First-principles data

According to HSE06, an N vacancy with added H and F near the interface of Si3N4 on the polar faces of GaN (1.2 Å inside the a-Si3N4 layer, measured from interface 1 with the Ga-face (0001) of GaN) (remark: one site in one model; shallow levels aren't counted) has a q(EF = E_VBM), GaN of 3 e and a stable defect charge state at EF = EC of GaN of 1 e.
According to HSE06, a near-interface interstitial O atom in the Al2O3-on-GaN(0001) stack (3.8 Angstrom into the amorphous Al2O3 layer from interface 1, the Ga-face (0001) GaN/Al2O3 interface, 0 state bonded to 2 Al + 1 O, -2 state bonded to 3 Al) (remark: one site in one model; shallow levels aren't counted) has a q(EF = E_VBM), GaN of 0.00 e and a stable defect charge state at EF = EC of GaN of -2 e.